amorphous InGaZnO₄ cooled from the melt at 270 K/ps, In atom (bonded to 6 O at 2.09 to 2.45 Å), pristine structure from quench run 1 / HSE06 on r2SCAN geometries (remark: such values missed their lab check, which had only other elements; a learned potential made the glass) / C_Q(¹¹⁵In) 198 MHz